Computed values

transition-state theory on ωB97M-V//r2SCAN+rVV10 with a CCSD(T) cluster correction predicts that the etch step (*O)2Si(OH)2 + HF(g) + NH3(g) → (*O)SiF(OH)2 + *OH + NH3(g) (HF breaking the Si-O back bond, with NH3 as the proton's relay) on α-quartz SiO2(0001) with 9.7 Q2 silanols (OH groups) per nm² (1.44 nm² slab cell) (remark: r2SCAN+rVV10 missed its lab check on barriers; a lower path may exist; the products lie above the transition state) has a log10 of the unimolecular rate constant in s⁻¹ at 25 °C, adsorbed state to transition state of -14.1, a log10 of the unimolecular rate constant in s⁻¹ at 250 °C, adsorbed state to transition state of -2.6 and a log10 of the unimolecular rate constant in s⁻¹ at 600 °C, adsorbed state to transition state of 3.5.